DFT results

[hybrid DFT (HSE06)] melilite-type Ba2CdGe2O7: theoretical band gap = 4.62 eV